At the LDA level, YPo(001) surface [Fm-3m] (film thickness 12.5 Å) shows a work function of 3.53 eV.

According to HSE06, Ni7Al(100) surface [I4/mmm] (film thickness 3.5 Å) (remark: doubtful: the cells may be in different spin or electronic states, so their differences needn't come from the stated change) has a work function of 4.58 eV.